{"compound": "Li2ZrSO6", "space_group": "R3", "method": "DFT (r2SCAN)", "computed smallest valence-to-conduction band gap at the same k-point [eV]": 3.760}
{"compound": "vanadium manganese boride VMnB4", "space_group": "Pmmm", "system": "(100) in-plane biaxial strain of -2.4%", "method": "DFT (PBE)", "largest Mn–ligand distance in the first coordination shell [angstrom]": 2.267, "strain perpendicular to the (100) plane [%]": 0.957}
{"compound": "Ga8Se7S", "space_group": "Pm", "method": "PET-OMAD-S+D3(BJ) (machine-learned potential)", "remark": "without LO-TO splitting", "maximum zone-center phonon frequency (no LO-TO splitting) [cm^-1]": 323}
{"compound": "La2Y2N3F3", "space_group": "Pm", "system": "ε = +1.6% along [001], all other strain components zero", "method": "DFT (PBE)", "CBM effective mass [m0]": 0.57}
{"compound": "Ga3Al2As4P", "space_group": "R3m", "method": "PET-OMat-S (machine-learned potential)", "B_0 [GPa]": 65}
{"compound": "V3RhSi2Ge", "space_group": "Pnma", "method": "DFT (PBE)", "unit cell dimension a [angstrom]": 11.35, "lattice parameter b [angstrom]": 3.390, "unit-cell edge length c [angstrom]": 10.22}
{"compound": "calcium copper oxide CaCu2O2", "space_group": "I41/amd", "system": "(001) in-plane biaxial strain of +1%", "method": "DFT (PBE)", "unit cell dimension a [angstrom]": 5.391, "unit-cell edge length c [angstrom]": 9.442, "density [g/cc]": 4.820, "average nearest-neighbor distance [angstrom]": 1.938, "shortest Cu–neighbor distance in the first coordination shell [angstrom]": 1.857, "largest Cu–ligand distance in the first coordination shell [angstrom]": 1.857}
{"compound": "cesium cadmium chloride Cs3CdCl5", "space_group": "I4/mcm", "system": "cell parameters taken from Cs3ZnCl5", "method": "DFT (PBE)", "CBM effective mass [m0]": 0.53}
{"compound": "CuPt-ordered GaAlAs2", "method": "GFN1-xTB (tight binding)", "lowest Γ-point phonon frequency excluding acoustic modes (imaginary reported as negative) [cm^-1]": 44.17}
{"compound": "Ru2CB", "space_group": "R-3m", "method": "DFT (r2SCAN)", "density [g/cc]": 9.267, "average nearest-neighbor distance [angstrom]": 2.163, "unit cell dimension a [angstrom]": 3.248, "unit-cell edge length c [angstrom]": 13.23, "mean bond length between the Ru site and its 6 nearest neighbours [angstrom]": 2.176}
{"compound": "Pt5IrGe2Si", "space_group": "Pm", "method": "DFT (LDA)", "density of electronic states g(E) within roughly 0.2 eV on either side of the Fermi level [states/eV per atom]": 0.439}
{"compound": "chromium manganese boride CrMnB4", "space_group": "Pmmm", "method": "DFT (PBE)", "remark": "not the ground state", "computed bandgap energy [eV]": 0.00}
{"compound": "magnesium beryllium zinc sulfide Mg3Be3Zn2S8", "space_group": "C2/m", "system": "P = 4 GPa", "method": "HSE06@PBE", "computed smallest valence-to-conduction band gap at the same k-point [eV]": 2.368}
{"compound": "lithium manganese tin sulfide Li2MnSnS4", "space_group": "I-42m", "method": "MACE-MPA-0 (machine-learned potential)", "atomic volume [Å³ per atom]": 22.1}
{"compound": "LiAlBr4", "space_group": "P-4m2", "method": "LDA (VWN)", "computed bandgap energy [eV]": 0.59}
{"compound": "calcium lead titanium oxide CaPbTi2O6", "space_group": "P4mm", "system": "P = 7.5 GPa", "method": "DFT (PBE)", "unit cell dimension a [angstrom]": 3.859, "unit-cell edge length c [angstrom]": 7.905, "density [g/cc]": 6.193, "average nearest-neighbor distance [angstrom]": 2.015, "shortest Ca–neighbor distance in the first coordination shell [angstrom]": 2.474, "largest Ca–ligand distance in the first coordination shell [angstrom]": 2.474}